4.0 nm⁻² HF adsorbed on β-Si₃N₄(0001) with 6.0 nm⁻² NH₂ and 6.0 nm⁻² NH, reaction HF(g) → HF(surface, split or whole), surface unit cell of 1.50 nm² by r2SCAN+rVV10 (remark: not checked against measurements) => mean reaction energy between zero coverage and this coverage -1.25 eV, average reaction energy from 2.7 per nm² to this coverage -1.32 eV
TiSi₂ (space group Cmcm, orthorhombic), randomly distributed Ti vacancies, concentration 18% on the titanium sublattice, 6.1 per 100 sites overall by DFT-PBEsol => ρ 3.89 g/cm^3, ΔV/V_0 vs. the defect-free crystal with equal site count (uncertainty ≥ 0.5 percentage points) -2.7 %